Simulation summary

crystal  symmetry  theory  remark  ω_max(Γ) [cm⁻¹]
HfTiPdCu  P4mm  PBEsol  without LO-TO splitting  259